{"formula": "SrZrO₃ (perovskite, 8 f.u.) with Ga-for-Zr substitution (×1) and interstitial H (×1)", "case": "most stable configuration found, fully relaxed cell, P1 symmetry", "xc": "r²SCAN+rVV10", "remark": "not checked against measurements", "mean bond length of Sr [Å]": 2.673, "shortest bond of Sr [Å]": 2.477, "effective coordination number of Sr": 8, "largest displacement of Sr from its ideal site [Å]": 0.28, "mean bond length of Zr [Å]": 2.093, "shortest bond of Zr [Å]": 1.998}
{"formula": "perovskite SrZrO3 with 1 C for Zr in 8 formula units", "case": "stress-free, space group P1", "xc": "r²SCAN+rVV10", "remark": "not checked against measurements", "mean bond length of Sr [Å]": 2.662, "shortest bond of Sr [Å]": 2.425, "effective coordination number of Sr": 7.7, "largest displacement of Sr from its ideal site [Å]": 0.47, "mean bond length of Zr [Å]": 2.077, "shortest bond of Zr [Å]": 1.888}